DFT results

Calculations on a sheet of MoS3SeW with r2SCAN (remark: doubtful) yield an ionization potential (IP) of 6.05 eV.
With vdW-DF-cx, we obtain for tetragonal Si2Sn(110) surface [I4/mmm] (9.4 Å thin film) (remark: doubtful: the k-mesh, or the interpolation on it, may be too coarse) an average DOS within approximately ±0.2 eV of the Fermi level of 0.476 states/eV per atom.
Calculations on Heusler MnRh2Sn(110) surface (8.8 Å thin film) with LDA yield a vacuum work function of 4.87 eV.
With MACE-MPA-0 (machine-learned potential), we obtain for Mg3Zn3GaAl3O12 [Cm] a G_VRH of 50.63 GPa, a Young's modulus (Voigt–Reuss–Hill average) of 137.0 GPa, a largest normal-mode wavenumber at the simulation cell's Brillouin-zone center of 739.4 cm-1, a mixing enthalpy with respect to Cm Zn6GaAl3O12 and Cm Mg6GaAl3O12 of -9.981 meV/atom, a Hill-averaged Poisson ratio of 0.353 and a polycrystalline longitudinal elastic wave velocity vl of 7.294 km s⁻¹.
Calculations on the (001) surface of FeB-type MnB [Pnma] (6.2 Å film) with PBE yield a vacuum work function of 4.77 eV.
Calculations on rhombohedral Al3O6Sc [R3] with GW (G0W0 from PBE) yield a calculated bandgap energy of 7.96 eV.
With PBE, we obtain for a (111) film of Ag (t ≈ 9 Å, outermost Ag atoms replaced with Pd) a vacuum work function of 5.03 eV.
With PBE, we obtain for monoclinic As2Ga4PSb(010) surface [Cm] (8.2 Å thin film) an electron affinity χ of 3.89 eV.
With PBE, we obtain for monoclinic AlAs4Ga2In2Sb [Cm] a cell volume per atom of 27.1 Å3/atom.
With vdW-DF-cx, we obtain for a sheet of orthorhombic AsGeSe [Pnna] (3L) an electron affinity χ of 4.09 eV.
With PBE, we obtain for a neutral Ir vacancy defect (8-fold site) in rhombohedral GaIr4Mg2Sb [R-3m] (32 atoms per supercell) (remark: doubtful) an average DOS within approximately ±0.4 eV of the Fermi level of 0.328 states/eV per atom.
With r²SCAN+D4, we obtain for wurtzite AlN(11-20) surface [P63mc] (9.4 Å thin film) an ionization potential (IP) of 6.01 eV. Experimentally, AlN (P63mc) has an ionisation energy of 9.5 eV (air-exposed epitaxial film, unchanged after sputter and anneal, synchrotron ARUPS).